Simulation summary

β-Si$_3$N$_4$(0001) (NH$_2$: 6.0 nm⁻², NH: 6.0 nm⁻²), band of the N-H stretch of weakly hydrogen-bonded NH2 bonded to Si (one mode per cell) at the reacting site after the step N-H* + HfI4 → N-HfI3* + HI, 1.5 nm² surface cell
functional: r2SCAN+rVV10
remark: the product may have lower forms
average interatomic distance in the bonds that stretch: 1.016 Å
bond-projected interatomic force constant in Cartesian coordinates: 40.1 eV/Å²

amorphous SiO$_2$ slab bearing 4.1 OH per square nanometer of surface, band of the O-H stretch of OH bonded to Hf (one mode per cell) at the reacting site after the step (O)2HfCl2* + H2O → (O)2HfCl(OH)* + HCl (earlier: HfCl4 binds at O-H and loses Cl as HCl, then the grafted group loses Cl as HCl to another O-H), 1.5 nm² surface cell
functional: r2SCAN+rVV10
remark: one small patch, and a learned potential made the glass; the product may have lower forms
average interatomic distance in the bonds that stretch: 0.957 Å
bond-projected interatomic force constant in Cartesian coordinates: 51.9 eV/Å²

hydroxylated ($\bar{1}$11) face of monoclinic-phase HfO$_2$ with singly coordinated OH at 2.3 nm⁻² and bridging OH at 2.3 nm⁻², band of the Hf-O stretch of O bonded to Hf and Si (mixed with the antisymmetric Hf-O stretch of O bonded to three Hf and Si; one mode per cell) at the reacting site after the step O-H* + Si2Cl6 → O-Si(SiCl3)Cl2* + HCl (SiCl3 = trichlorosilyl), 1.3 nm² surface cell
functional: rev-vdW-DF2
remark: the product may have lower forms
average interatomic distance in the bonds that stretch: 2.065 Å

Si(001)-2×1 with adsorbed H on all spectator sites, band of the Ge-C stretch of CH3 bonded to Ge (one mode per cell) at the reacting site after the step SiH3CH3(g) → SiH3* + CH3* (at the two atoms of one dimer (bare Ge and bare Ge)), 2.4 nm² surface cell
functional: rev-vdW-DF2
remark: the product may have lower forms
average interatomic distance in the bonds that stretch: 1.983 Å